amorphous HfO2 with 6.7 OH per nm², reaction MoOCl4 → MoOCl3* + Cl*, 1.19 nm² cell
functional: HSE06-D3(BJ)//r2SCAN+rVV10
remark: not checked against measurements; one patch of a glass that a learned potential made; other bonds change too
reaction energy from the separated reactants to the adsorbed products, with the surface annealed: -2.52 eV

amorphous SiO2 with 4.1 OH per nm², reaction C4H7O2* + H2 → nPrCOOH + H* at a full inhibitor layer of butanoic acid (bound by nPrCOOH + OH* → C4H7O2* + H2O; 3.4 per nm²), 1.45 nm² cell
functional: rev-vdW-DF2//r2SCAN+rVV10
remark: r2SCAN+rVV10 missed its lab check on layers' densities and losses; one patch of a glass that a learned potential made; the slab has a lower form
adsorbed-product state energy with respect to the isolated reactants: 0.55 eV
reaction energy from the separated reactants to the separated products: 1.31 eV
desorption energy of the gaseous by-product: 0.76 eV